{"compound": "CoNi2Al2", "system": "(10-11)-oriented film, about 9 Å thick, orientation given in the ordered crystal's axes, with copper in place of the outermost aluminum", "method": "r2SCAN meta-GGA", "density of states within about 0.2 eV of the Fermi energy [states/eV per atom]": 0.721, "electron spin polarization in an energy window around E_F [%]": -43.19, "highest spin moment of any atom [μ_B]": 1.732}
{"compound": "trigonal HfZrTa2Te8", "space_group": "#164", "system": "sulfur replacing tellurium (STe) (site 1 of 4), 1/24 substitution", "method": "r²SCAN+D3(BJ)", "substitution energy [eV]": -0.99}
{"compound": "rhombohedral BiAs3", "space_group": "#166", "method": "DFT-LDA", "density of states within about 0.2 eV of the Fermi energy [states/eV per atom]": 0.135}
{"compound": "orthorhombic Nb6Mo5Al", "space_group": "#71", "method": "DFT (PBEsol)", "bulk modulus [GPa]": 216}
{"compound": "rhombohedral NaLiWO4", "space_group": "#146", "method": "DFT (PBEsol)", "remark": "doubtful: the cell isn't fully relaxed", "theoretical band gap E_g [eV]": 4.93}
{"compound": "monoclinic Ba4Sr3Ca2", "space_group": "#12", "method": "vdW-DF3-opt2", "remark": "doubtful: it includes the strain energy of another functional's geometry", "ΔH_f [eV/atom]": 0.03}
{"compound": "trigonal Ta2MoSi2C5", "space_group": "#156", "method": "PBEsol+DMFT", "maximum PM-phase persistent d-shell moment [μ_B]": 0.238, "maximum equal-time d-shell moment [μ_B]": 1.749}
{"compound": "Au2GaSn2", "space_group": "Cmc21", "system": "(010) surface, 6.5 Å film", "method": "DFT (PBEsol)", "remark": "doubtful: the k-mesh, or the interpolation on it, may be too coarse", "workfunction [eV]": 4.13}
{"compound": "tetragonal Cd2HgS2Te", "space_group": "#119", "method": "r²SCAN+D4", "V/N [A^3/atom]": 28.3}
{"compound": "tetragonal CaIrPtSi2", "space_group": "#129", "method": "MVS", "density of states within about 0.2 eV of the Fermi energy [states/eV per atom]": 0.358}
{"compound": "orthorhombic Nb2WSi6", "space_group": "#21", "method": "r2SCAN meta-GGA", "ΔH_f [eV/atom]": -0.44}
{"compound": "monoclinic Zr4SnSe10", "space_group": "#12", "system": "two-dimensional (2D) nanosheet, 1L", "method": "BEEF-vdW", "theoretical band gap E_g [eV]": 0.45}
{"compound": "SnSi2Ge3", "space_group": "Pmm2", "system": "neutral Ge-on-Sn antisite (site 1 of 2), 24-atom cell, from the pure elements", "method": "DFT-LDA", "remark": "doubtful: it includes the strain energy of another functional's geometry", "formation energy [eV]": -0.19}
{"compound": "Ti2VPt", "space_group": "Ama2", "method": "HSE06 hybrid DFT", "theoretical band gap E_g [eV]": 0.00}
{"compound": "V2O3", "space_group": "C2/m", "system": "(001) surface, 12.9 Å film", "method": "HISS", "remark": "doubtful", "EA [eV]": 3.90}
{"compound": "tetragonal RuNi4", "space_group": "#87", "method": "DFT (PBEsol)", "theoretical band gap E_g [eV]": 0.00}
{"compound": "Ti3IrCo2", "space_group": "P-3m1", "method": "SevenNet-0 (machine-learned potential)", "ΔH_f [eV/atom]": -0.59}
{"compound": "(001)-oriented monoclinic NaRuBi2O6 surface", "space_group": "#14", "system": "4.0 Å slab", "method": "HSE06 hybrid DFT", "remark": "not the ground state", "mean nearest-neighbour distance [Å]": 2.031, "distance between the top and bottom atomic planes of the slab [Å]": 3.394, "shortest interatomic distance d_min [Å]": 1.899}
{"compound": "orthorhombic GaAl3SbPAs2", "space_group": "#38", "method": "AM05", "harmonic mean of the directional hole effective masses [m0]": 0.176, "ΔE_mix vs. Amm2 GaAl3P2As2 and Amm2 GaAl3Sb2As2 [meV atom⁻¹]": 12.00}
{"compound": "(110)-oriented tetragonal HgGeSb2 surface", "space_group": "#122", "system": "11.2 Å slab", "method": "DFT-LDA", "ionisation energy [eV]": 4.59}
{"compound": "AlB2-type HfB2", "system": "chromium replacing hafnium (CrHf), 1/8 substitution", "method": "DFT (PBEsol)", "remark": "doubtful", "density of states within about 0.4 eV of the Fermi energy [states/eV per atom]": 0.215, "net spin magnetization integrated over the cell [μ_B]": 0.007, "highest spin moment of any atom [μ_B]": 0.007}
{"compound": "tetragonal W2RuNi", "space_group": "#139", "method": "DFT (PBEsol)", "lowest ω_opt(Γ) (< 0 if imaginary) [cm-1]": 134.8}
{"compound": "SbSeCl", "space_group": "C2/m", "system": "sheet, 1 layer", "method": "mTASK", "EA [eV]": 4.16}
{"compound": "SrSc2TiO6", "space_group": "Pmn21", "method": "HSE06 hybrid DFT", "lattice constant a [Å]": 7.851, "b-axis lattice constant [Å]": 5.638, "c-axis length [Å]": 5.361}
{"compound": "orthorhombic In3GaAl3P7", "space_group": "#44", "system": "neutral indium vacancy (VIn) (site 3 of 3), supercell size: 28 atoms", "method": "DFT (PBEsol)", "theoretical maximum gap around the Fermi energy [eV]": 0.938, "theoretical gap between the highest occupied and lowest unoccupied levels [eV]": 0.000}
{"compound": "trigonal TaSnSSe3", "space_group": "#156", "method": "r²SCAN+rVV10", "density of states within about 0.4 eV of the Fermi energy [states/eV per atom]": 0.315}
{"compound": "hexagonal KCuTe", "space_group": "#187", "system": "neutral copper vacancy (VCu), supercell size: 24 atoms", "method": "r²SCAN+rVV10", "remark": "doubtful", "theoretical maximum gap around the Fermi energy [eV]": 0.980}
{"compound": "triclinic K2Y2Si2SeS7", "space_group": "#1", "method": "MACE-MPA-0 (machine-learned potential)", "ΔH_f [eV/atom]": -1.41}
{"compound": "(100)-oriented tetragonal PbCdZn2Se4 surface", "space_group": "#82", "system": "12.2 Å slab", "method": "HISS", "remark": "doubtful: the cells may differ in a second way, such as a distortion that only some of them made, so their differences needn't come from the stated change", "theoretical direct gap E_g,dir [eV]": 1.814}
{"compound": "tetragonal Ti2Ir2In", "space_group": "#127", "system": "neutral indium-on-iridium antisite (InIr), supercell size: 40 atoms", "method": "BLYP", "density of states within about 0.4 eV of the Fermi energy [states/eV per atom]": 0.616}
{"compound": "orthorhombic BaSr2Pd", "space_group": "#63", "system": "sodium replacing strontium (NaSr), 1/12 substitution", "method": "HSE06 hybrid DFT", "density of states within about 0.4 eV of the Fermi energy [states/eV per atom]": 0.578}
{"compound": "B1 YN", "system": "indium replacing yttrium (InY), 1/16 substitution", "method": "HSE06 hybrid DFT", "theoretical maximum gap around the Fermi energy [eV]": 1.366, "theoretical gap between the highest occupied and lowest unoccupied levels [eV]": 1.366, "expt.": "undoped YN (Fm-3m): band gap 1.5 eV"}